ZrTiZn in P4/mmm; hybrid DFT (HSE06); calculated band-gap energy 0.00 eV
In₄RhCu in I422; DFT (PBEsol); bulk modulus B 94 GPa
ordered Rb₀.₈K₀.₂H in R3̄m, -2% (0001) biaxial strain; DSH; calculated minimum direct band gap 5.851 eV
CuHg2AlS4 in I-4; B1WC; calculated band-gap energy 1.24 eV